Si in #227, ordered alloy formed by replacing 1 out of every 32 Si atoms with C, I-43m Si31C cell, zero net charge, (111)[11-2] shear deformation with all other strains free to relax by DFT (r2SCAN) -> strain energy (at 1.4% shear strain) 0.7 meV/atom, strain energy (at 3.5% shear strain) 4.6 meV/atom, strain energy (at 7% shear strain) 17.7 meV/atom, strain energy (at 10.5% shear strain) 38.2 meV/atom, strain energy (at 14% shear strain) 64.7 meV/atom, strain energy (at 17.5% shear strain) 95.9 meV/atom
AlN in #186, wurtzite, equibiaxial tensile strain in the (11-20) plane, out-of-plane stress relaxed by DFT (r2SCAN) -> strain energy (at 0.8% biaxial strain) 1.8 meV/atom, strain energy (at 2% biaxial strain) 11.1 meV/atom, strain energy (at 4% biaxial strain) 44.3 meV/atom, strain energy (at 6% biaxial strain) 98.5 meV/atom, strain energy (at 8% biaxial strain) 171.5 meV/atom, strain energy (at 10% biaxial strain) 261.0 meV/atom